When Rb3RhH6 (Fm-3m) is calculated with r2SCAN, the density is 3.693 g/cm3, the mean nearest-neighbour distance is 2.057 angstrom, the a-axis lattice constant is 8.694 angstrom and the average distance from the Rh site to its 6 nearest neighbors is 1.665 angstrom.
When USb (P63/mmc) (started as NiAs type) is calculated with PBEsol, the density is 10.62 g/cm3, the mean nearest-neighbour distance is 3.050 angstrom, the a-axis lattice constant is 4.634 angstrom, the unit cell dimension c is 6.051 angstrom and the min. NN distance for U is 3.026 angstrom. Experimentally, USb (NaCl type, Fm-3m) has a density of 9.98 g/cm³.
When Sn3TeSe5 (R3) is calculated with r2SCAN+D3(BJ), the density is 5.911 g/cm3, the mean nearest-neighbour distance is 2.732 angstrom, the a-axis lattice constant is 6.713 angstrom, the unit cell dimension c is 18.97 angstrom and the average distance from the Sn site to its 6 nearest neighbors is 2.753 angstrom.
We ran r2SCAN on C15 ZrCo2 (+1% equibiaxial strain in (001)) and found that its density is 8.590 g/cm3, its mean nearest-neighbour distance is 2.552 angstrom, its shortest Co nearest-neighbour distance is 2.419 angstrom, its longest Co–neighbour distance in the first coordination sphere is 2.443 angstrom and its lattice strain Δd/d0 of the (001) planes is -0.954 %. In experiments on unstrained ZrCo2 (Fd-3m), the density is 8.46 g/cm³.
We ran r2SCAN on MgZn4Se4Te (R3m) and found that its density is 4.923 g/cm3, its mean nearest-neighbour distance is 2.488 angstrom, its a-axis lattice constant is 4.098 angstrom, its unit cell dimension c is 50.74 angstrom and its average distance from the Mg site to its 4 nearest neighbors is 2.649 angstrom.
When Ca2CoZnO2S2 (P3m1) is calculated with HSE06, the density is 3.593 g/cm3, the mean nearest-neighbour distance is 2.107 angstrom, the a-axis lattice constant is 3.763 angstrom, the unit cell dimension c is 11.33 angstrom and the average distance from the Ca site to its 3 nearest neighbors is 2.288 angstrom.
When Pd4CuAgSn2 (P4/nmm) is calculated with r2SCAN, the density is 10.75 g/cm3, the mean nearest-neighbour distance is 2.738 angstrom, the a-axis lattice constant is 4.453 angstrom, the unit cell dimension c is 13.00 angstrom and the average distance from the Cu site to its 8 nearest neighbors is 2.712 angstrom.
When rock-salt CoO (Fm-3m) (-0.8% biaxial strain in the (110) plane) is calculated with PBEsol (remark: not the ground state), the density is 6.892 g/cm3, the mean nearest-neighbour distance is 2.063 angstrom, the shortest Co nearest-neighbour distance is 2.063 angstrom, the longest Co–neighbour distance in the first coordination sphere is 2.092 angstrom and the lattice strain Δd/d0 of the (110) planes is 2.003 %. Experiment gives unstrained CoO (fcc, Fm-3m) a density of 6.45 g/cm³.